Ga4Al4P7Sb in Pm / PET-MAD-S 1.6 (machine-learned potential) / lowest ω_opt(Γ) (< 0 if imaginary) 52.70 cm⁻¹
w-BN, -0.75% biaxial strain in the (0001) plane / PET-OMAD-S (machine-learned potential) / lowest ω_opt(Γ) (< 0 if imaginary) 447.9 cm⁻¹
trigonal YInAlN3 in P3m1 / GGA-PBE / lowest ω_opt(Γ) (< 0 if imaginary) 100.6 cm⁻¹ / mean electronic dielectric constant ε∞ 8.433
cubic Ag2O in Pn-3m / RPBE / lowest ω_opt(Γ) (< 0 if imaginary) 39.87 cm⁻¹
wurtzite InN in P63mc, +0.75% shear strain between [11-20] and [0001] / GFN1-xTB (tight binding) / lowest ω_opt(Γ) (< 0 if imaginary) 67.76 cm⁻¹
hexagonal LiCaGa in P-6m2 / GGA-PBEsol / lowest ω_opt(Γ) (< 0 if imaginary) 48.07 cm⁻¹
GeSnS2Se2, two-dimensional crystal, on the lattice of ZrSnS2Se2 / PET-OMat-S (machine-learned potential) / lowest ω_opt(Γ) (< 0 if imaginary) 67.48 cm⁻¹
cuprite Cu2O, +1.5% uniaxial strain along [111] / PBE+U / lowest ω_opt(Γ) (< 0 if imaginary) 57.18 cm⁻¹